{"compound": "near-interface H interstitial in nitrided SiO2/4H-SiC on the polar faces", "system": "nitrided SiO2/4H-SiC(000-1) interface 2 (C face), 1.2 Å into the a-SiO2, bound to 1 N in the +1 charge state and 1 C in the -1 state", "method": "HSE06", "remark": "one site in one model; the H stays a proton, with its electrons on the stack's own atoms; this method missed its lab check", "isotropic C-13 hyperfine coupling of the atom with the most spin (charge state 0) [MHz]": 118.6}